DFT results

Calculations on AgC4As3 (space group Ima2) with DFT (LDA) (remark: doubtful: it includes the strain energy of another functional's geometry) yield a ΔE_f of 0.86 eV per atom.
With MS2, we obtain for ordered AlAs₀.₈Sb₀.₂ (space group I4̄, tetragonal) (remark: doubtful: it includes the strain energy of another functional's geometry) a ΔE_f of -0.51 eV per atom.
With DFT-r2SCAN, we obtain for Al₂Hf₂Ni₃Rh (space group P3m1, trigonal) a ΔE_f of -0.73 eV per atom.
Calculations on BaPdSn₂ (space group C2/c, monoclinic) with DFT-PBEsol yield a ΔE_f of -0.66 eV per atom.
Calculations on Se₁₀Sn₂TiZr₂ (space group P3m1, trigonal) with revTPSS (remark: doubtful: it includes the strain energy of another functional's geometry) yield a ΔE_f of -0.96 eV per atom.
With PBEsol+D3(BJ), we obtain for Ca₂HgI₂O₂ (space group C2/m, monoclinic) a ΔE_f of -2.01 eV per atom.
With PET-OMat-S (machine-learned potential), we obtain for EuAgGa3 (space group I4mm) (remark: not the ground state) a ΔE_f of -0.40 eV per atom.
With DFT (LDA), we obtain for BaO₈Zn₇ (space group P3m1, trigonal) (remark: doubtful: it includes the strain energy of another functional's geometry) a ΔE_f of -1.82 eV per atom.
Calculations on GaRhZr (space group Pnma, orthorhombic) with vdW-DF-cx yield a ΔE_f of -0.81 eV per atom.
Calculations on ordered SbGaS₀.₅Se₂.₅ (space group P3̄m1, trigonal) with LAK (remark: doubtful: it includes the strain energy of another functional's geometry) yield a ΔE_f of -0.28 eV per atom.
Calculations on CaMnCl6 (space group R-3) with WC (remark: doubtful: it includes the strain energy of another functional's geometry) yield a ΔE_f of -1.41 eV per atom.
Calculations on Co8NiPd (space group P3m1) with PET-OMat-S (machine-learned potential) yield a ΔE_f of 0.04 eV per atom.
Calculations on Co₄Ge₄TaTi₃ (space group Pmm2, orthorhombic) with MACE-MPA-0 (machine-learned potential) yield a ΔE_f of -0.33 eV per atom.
Calculations on Sc2MnCuSn4 (space group Amm2) with DFT-PBEsol yield a ΔE_f of -0.31 eV per atom.
With rVV10, we obtain for C₈H₇BrO₂Ru (space group P1̄, triclinic) a ΔE_f of -0.32 eV per atom.
Calculations on Co₂IrMo₄Rh (space group P4/mmm, tetragonal) with PET-OMat-S (machine-learned potential) yield a ΔE_f of -0.09 eV per atom.
Calculations on PbSn4S5 (space group I4) with PET-OMat-S (machine-learned potential) yield a ΔE_f of -0.45 eV per atom.
With r²SCAN+D3(BJ), we obtain for AgBr₂Cl₂Tl (space group Cm, monoclinic) a ΔE_f of -0.77 eV per atom.
Calculations on Au₄Si (space group P4/nmm, tetragonal) with DFT-r2SCAN (remark: doubtful: it includes the strain energy of another functional's geometry) yield a ΔE_f of 0.02 eV per atom.
Calculations on Hg₄SeSnTe₄ (space group Cm, monoclinic) with DFT-PBEsol yield a ΔE_f of -0.12 eV per atom.
With DFT-HSE06, we obtain for GeHfNSc₆ (space group F4̄3m, cubic) (remark: doubtful: it includes the strain energy of another functional's geometry) a ΔE_f of -0.54 eV per atom.
Calculations on As₂O₈PbTi (space group P3̄, trigonal) with MACE-MPA-0 (machine-learned potential) yield a ΔE_f of -1.82 eV per atom.
Calculations on Fe₃Ga₂Si₄ (space group Cmcm, orthorhombic) with r²SCAN+rVV10 (remark: doubtful: it includes the strain energy of another functional's geometry) yield a ΔE_f of -0.16 eV per atom.
Calculations on Ni₄RhTa (space group F4̄3m, cubic) with DFT-HSE06 yield a ΔE_f of -0.20 eV per atom.
Measurements on MgGeO3 (phase not stated) find a formation enthalpy of -1208.3 kJ/mol (298 K). Calculations on perovskite MgGeO3 (space group Pnma) with LAK (remark: doubtful: it includes the strain energy of another functional's geometry) yield a ΔE_f of -2.29 eV per atom.
With PET-MAD-S 1.6 (machine-learned potential), we obtain for Ag₂S₄SiZn (space group Pc, monoclinic) a ΔE_f of -0.64 eV per atom.
With r²SCAN+D3(BJ)-ATM, we obtain for Cu₂GeO₃ (space group Imm2, orthorhombic) (remark: doubtful: it includes the strain energy of another functional's geometry) a ΔE_f of -0.97 eV per atom.
Calculations on AgCdPd₂ (space group Fm3̄m, cubic) with AM05 yield a ΔE_f of -0.27 eV per atom.
Calculations on Au₃Ga₂Ni₃ (space group Pmmm, orthorhombic) with DFT-PBEsol yield a ΔE_f of -0.20 eV per atom.
Calculations on Hg₃S₄Te₂Zn₃ (space group P3m1, trigonal) with DFT-r2SCAN yield a ΔE_f of -0.43 eV per atom.
Calculations on Pt4GeTe5 (space group R-3m) with r²SCAN+rVV10 (remark: doubtful: it includes the strain energy of another functional's geometry) yield a ΔE_f of -0.17 eV per atom.
Calculations on Ir₂Mg₂NbTiZn₂ (space group P4̄m2, tetragonal) with DFT-PBEsol yield a ΔE_f of -0.37 eV per atom.